| compound | system | method | remark | lattice thermal conductivity (a) [W/(m K)] | lattice thermal conductivity (b) [W/(m K)] | lattice thermal conductivity (c) [W/(m K)] |
|---|---|---|---|---|---|---|
| D019 MoCo3 | at T = 600 K | r2SCAN | metallic, and in good metals electrons carry most of the heat; the lattice part leaves out scattering by electrons, so may be too high | 11 | 11 | 16 |